Formula  Symmetry  Case  Theory  Static dielectric constant used in AMSET  Effective polar optical phonon energy [meV]
barium bismuth telluride Ba4Bi2Te  I-42d, tetragonal  temperature: 600, bands: hse06, carriers: electrons, doping: 19  phonons at Γ and the response to a field (r2SCAN+rVV10)  18.7  14